We ran RPBE//rev-vdW-DF2 on CCHCHCHCC/Rh(211) (remark: the same calculation in rev-vdW-DF2 missed its lab check) and found that its ΔE_f [CH4(g)/H2(g) reference] is 7.79 eV.
We ran LDA on PBEsol geometries on randomly distributed Ru_Si substitutional defects in cubic ruthenium monosilicide (RuSi) (Pm-3m) (6.1 defects per 100 lattice sites, i.e. 12% of the Si sublattice) and found that its density of states at the Fermi level is 0.34 states/(eV atom).
We ran DFT-r2SCAN on orthorhombic nickel monosilicide (NiSi) (Pnma) (isostructural with MnP, axes chosen so that b < a < c, pulled parallel to [101], only the axial stress nonzero) (remark: not well converged with the k-mesh, so an early peak may not be real) and found that its true stress at 1% tensile strain is 1.76 GPa, its true stress at 2.5% tensile strain is 4.31 GPa, its true stress at 3.1% tensile strain is 5.44 GPa and its true stress at 3.8% tensile strain is 6.16 GPa.
We ran CCSD(T)//ωB97X-D3(BJ) on the gas-phase electron–AlH(NH2)2 collision process yielding the Al(NH2)2⁺ fragment ion, a neutral H atom and 2 free electrons (remark: not checked against measurements) and found that its thermochemical threshold E_th(0 K) is 10.38 eV.
When C on Se's site in 2H-MoSe2 (P63/mmc) is calculated with DFT-HSE06, the no-phonon line energy for hole trapping by the defect in charge state -1 is 0.82 eV, the relaxation energy E_rel (hole capture, initial charge -1) is 0.07 eV, the PL peak position for radiative hole capture by the -1 charge state is 0.75 eV and the PL FWHM (300 K, hole capture, initial charge -1) is 0.14 eV.
We ran r2SCAN+rVV10 on the etch step SF4(g) → F (on 1 Si) + SF3 (on 1 Si) (SF4 breaking its S-F bond) on pristine Si(100) in the p(2×2) asymmetric-dimer structure (supercell cross-section 1.18 nm²) (remark: not checked against measurements) and found that its reactant adsorption energy (negative if bound) is -0.70 eV and its energy change on forming the product from the separated reactants is -4.06 eV.
When a C_i center in monoclinic arsenic triselenide is calculated with DD-RSH-CAM (remark: a lower state may be missing; a further charge may be stable; this method missed its lab check), the upper limit of the stable charge-state range is 2 e and the lowest thermodynamically stable charge state is -2 e.
When polar orthorhombic (Pca21) HfO2 with Sc on 6.25% of the cation sites and W on 3.12% of the cation sites (stress-free, one quasi-random Hf29Sc2WO64 cell, single domain, axis 1 the long one and 3 along the polarization as counted from fluorite) is calculated with DFT-r2SCAN (remark: not checked against measurements), the piezoelectric coefficient e33 is -1.37 C/m2, the piezoelectric coefficient e31 is -2.18 C/m2, the piezoelectric coefficient e32 is -1.57 C/m2, the piezoelectric coefficient e15 is -0.35 C/m2 and the piezoelectric coefficient e24 is 0.62 C/m2.
When the gas-phase reaction IrF6 + NH3 → IrF5(NH2) + HF is calculated with transition-state theory on ωB97M(2)//PBE0-D3(BJ) (remark: not checked against measurements; the barrier from the reactants' complex may be much higher), the log10(k_obs/s⁻¹) under pseudo-first-order conditions, 100 Pa co-reactant, 200 °C is -5.2, the log10(k_obs/s⁻¹) under pseudo-first-order conditions, 100 Pa co-reactant, 300 °C is -3.4 and the log10(k_obs/s⁻¹) under pseudo-first-order conditions, 100 Pa co-reactant, 400 °C is -2.1.
When the gas-phase electron–SnHBr3 collision process yielding the SnBr3⁺ fragment ion, a neutral H atom and 2 free electrons is calculated with r2SCAN-D4//ωB97X-D3(BJ) (remark: not checked against measurements), the thermochemical threshold E_th(0 K) is 10.99 eV.
When the reaction Ru(dmbd)(CO)3 → Ru(dmbd)(CO)2* + CO (Ru(dmbd)(CO)3 = tricarbonyl(2,3-dimethylbutadiene)ruthenium) at a full inhibitor layer of trimethoxy(propyl)silane (bound by Si(nPr)(OMe)3 + H* → SiC5H13O2* + CH4O; 2.8 per nm²) on amorphous SiO2 with 4.1 OH/nm² (lateral cell area 1.45 nm², under 10 Pa of gas) is calculated with transition-state theory on HSE06-D3(BJ)//r2SCAN+rVV10 (remark: not checked against measurements; from a constrained structure, not a true saddle; one patch of a glass that a learned potential made; the slab has a lower form; with estimated vibrations), the log10 k_fwd (k_fwd in s⁻¹, adsorbed reactant) at 250 °C is -40.3.
We ran r2SCAN-D4/SMD//B3LYP-D4 on aqueous-phase scission of the silicon–oxygen bond in Si(OSiH3)F2-OSiH3 (a molecular model for SiO2) by HF (with 3 extra explicit water molecules and 1 M etchant, via an associative route) (remark: this method missed its lab check) and found that its Gibbs free energy barrier at 25 °C (largest rise from the reactants or any preceding minimum) is 43.1 kJ/mol and its log10 k (Eyring, per bond, k in s⁻¹, 25 °C, 1 M etchant) is 5.2.
When an O atom (bonded to 2 Ga and 1 Zn at 1.84 to 1.89 Å) in amorphous InGaZnO4 of low density (5.53 g/cm³) (defect-free, quenched sample 7) is calculated with DFT-r2SCAN (remark: such values missed their lab check; a learned potential made the glass), the ¹⁷O quadrupolar coupling constant C_Q is 5.30 MHz and the EFG tensor asymmetry is 0.14.
When a C atom (bonded to H and 2 C, and to 2 Ru of the surface; one of 2 alike) of intact adsorbed RuCp2 on pristine Ru(0001) (surface coverage 0.99 nm⁻²) is calculated with PBEsol ΔSCF on r2SCAN+rVV10 geometries (remark: its lab check passed, but had no case like this; partly dissociated, with a bond stretched by over 18%; at best metastable, as a reacted form is lower), the binding energy of the C 1s photoemission line (zero at the Fermi level, calibrated using one measured line) is 284.73 eV.
When gaseous SiBr2(CH3)2 (10 Pa in 100 Pa of N2) is calculated with unimolecular rate theory on r2SCAN-D4//PBE0-D3(BJ) (remark: the same calculation in ωB97M-V missed its lab check on main-group rates; faster routes may be missing), the log10(total rate constant/s⁻¹) for single-step unimolecular thermal decomposition at 100 °C is -27.4, the log10(total rate constant/s⁻¹) for single-step unimolecular thermal decomposition at 200 °C is -18.2, the log10(total rate constant/s⁻¹) for single-step unimolecular thermal decomposition at 300 °C is -12.5, the log10(total rate constant/s⁻¹) for single-step unimolecular thermal decomposition at 400 °C is -8.1 and the temperature at which the overall one-step unimolecular dissociation rate reaches 0.01 s⁻¹ is 605 °C.
We ran B2GP-PLYP-D3(BJ)//ωB97X-D3(BJ) on the gas-phase dissociative ionization e⁻ + Cu(NH2)(acac) → Cu(acac)⁺ + NH2 + 2 e⁻ (acac: acetylacetonato) (remark: not checked against measurements) and found that its thermochemical threshold E_th(0 K) is 10.07 eV.
When the gas-phase reaction Al(CH3)3 + SiH3NHSiH3 → Al(N(SiH3)2)(CH3)2 + CH4 (second reactant: a molecular model of an imide bridge; surface modeled: silicon nitride) is calculated with CCSD(T)//ωB97X-D3(BJ) (remark: not checked against measurements), the enthalpy of reaction at 298 K is -118.3 kJ/mol.
We ran DFT-r2SCAN on chlorine interstitial (Cl_i) in a-In-Ga-Zn-O with In:Ga:Zn = 1:3:2 (charge -1, as a chloride ion, with Cl bonded to Zn at 2.56 Å, In at 2.56 Å, Zn at 2.65 Å, Zn at 2.74 Å) (remark: a learned potential made the glass) and found that its harmonic wavenumber of the highest localised defect vibration (host immobilised) is 221 1/cm and its Bader charge on that Cl atom is -0.66 e.
We ran PBEsol on r2SCAN geometries on O on N's site (1.1 Å into the electrode from the electrode's outer plane that the polarization points towards; nearest its centre are O at 0.0 Å, Ti at 2.1 Å and Ti at 2.1 Å) in a stack of TiN(111)/Hf0.5Zr0.5O2 (orthorhombic)/TiN(111) + 5.6 O/nm² (remark: atoms' shifts narrowly missed their lab check; one small model of the interface; the oxide has a head-to-head domain wall) and found that its defect-induced initial-state Ti 2p binding-energy shift averaged over 3 atoms 2.1 Å from the defect center is 0.03 eV, its defect-induced chemical shift of the titanium 2p binding energy (initial state, one atom, lower-valued of 2 environments at 2.2 Å from the defect centre) is 0.07 eV, its defect-induced Ti 2p XPS binding energy shift in the initial-state approximation, averaged over the 2 atoms forming the higher-valued of 2 sets located 2.2 Å from the center of the defect is 0.14 eV, its defect-induced O 1s core-level binding-energy shift without final-state effects, for an individual atom 2.8 Å from the defect centre is 0.00 eV, its defect-induced O 1s core-level binding-energy shift without final-state effects, for an individual atom 2.9 Å from the defect centre is 0.05 eV and its defect-induced ΔE_B(N 1s) (initial state, averaged over 5 atoms 3.0 Å from the defect center, lower of 2 distinct values there) is 0.05 eV.
We ran transition-state theory on rev-vdW-DF2//r2SCAN+rVV10 on the reaction NMe2* → MeN=CH2* + H* (ligand's decomposition on a metal; following HNMe2 → NMe2* + H) on bare Mo(110) surface (periodic surface cell, 1.12 nm²) and found that its log10 of k in 1/s for the activated step at a temperature of 100 °C is 6.7, its log10 of k in 1/s for the activated step at a temperature of 200 °C is 8.0, its log10 of k in 1/s for the activated step at a temperature of 300 °C is 8.9 and its log10 of k in 1/s for the activated step at a temperature of 400 °C is 9.5.
When bis(tert-butylimido)bis(dimethylamido)molybdenum adsorbed on a full inhibitor layer of butanethiol (bound by BuSH → C4H9S* + ½ H2; 5.6 per nm²) on bare TiN(100) surface (lateral cell area 1.78 nm², under 10 Pa of gas) is calculated with transition-state theory on r2SCAN+rVV10 (remark: not checked against measurements; the reference layer relaxed to a lower form; with estimated vibrations), the common logarithm of the fraction of sites occupied by the intact molecule at equilibrium at 250 °C, disregarding reactions is -11.0.
When Al_Ga at the (111) CTB in cubic gallium arsenide (GaAs) (F-43m) (rotational twin, charge state 0) is calculated with r2SCAN (VASP), the V_rel (far from the fault) is 0.2 Å^3.
When gaseous C(OH) (name: hydroxocarbon) is calculated with B2GP-PLYP-D3(BJ)//ωB97X-D3(BJ) (remark: not checked against measurements), the VIE is 8.61 eV and the first adiabatic ionization energy is 8.02 eV.
We ran ωB97X-D3(BJ) on gaseous AgCl(CNMe)⁺ (doublet, cation of: chloro(methyl isocyanide)silver) and found that its stockholder (Hirshfeld) charge on Ag is 0.48 e, its stockholder (Hirshfeld) charge on Cl is 0.21 e, its Hirshfeld charge on the methyl isocyanide ligand is 0.31 e, its Hirshfeld spin density on Ag is 0.08, its Hirshfeld spin density on Cl is 0.91 and its Hirshfeld spin population on the methyl isocyanide ligand is 0.00.